compound & space group & functional & result \\
\hline
UGeTe$_{4}$ & Cmc2$_{1}$ & r2SCAN+rVV10 & per-atom electron population of the occupied Te(5s) states 1.8; band center ε_5s − E$_{VBM}$ of occupied Te states -10.79 eV; per-atom electron population of the occupied Te(5p) states 4.1; band center ε_5p − E$_{VBM}$ of occupied Te states -2.38 eV \\
Hf2ZrTaN & P4/mmm & r2SCAN & per-atom electron population of the occupied Hf(5d) states 2.8; Hf 5d-band center vs. E$_{F}$ (occupied states) -2.12 eV; per-atom electron population of the occupied Zr(4d) states 2.9; Zr 4d-band center vs. E$_{F}$ (occupied states) -1.98 eV; per-atom electron population of the occupied Ta(5d) states 3.9; Ta 5d-band center vs. E$_{F}$ (occupied states) -1.26 eV \\
Ge$_{3}$AsP$_{2}$ & C2/m & r2SCAN+rVV10 & per-atom electron population of the occupied Ge(4s) states 1.3; band center ε_4s − E$_{VBM}$ of occupied Ge states -9.69 eV; per-atom electron population of the occupied Ge(4p) states 2.5; per-atom electron population of the occupied As(4s) states 1.7; band center ε_4s − E$_{VBM}$ of occupied As states -10.72 eV; per-atom electron population of the occupied As(4p) states 3.4 \\
Y$_{8}$MgS$_{4}$ & I4/m & r2SCAN+rVV10 & per-atom electron population of the occupied Y(4d) states 2.1; Y 4d-band center vs. E$_{F}$ (occupied states) -1.93 eV; per-atom electron population of the occupied S(3p) states 4.6; S 3p-band center vs. E$_{F}$ (occupied states) -5.02 eV \\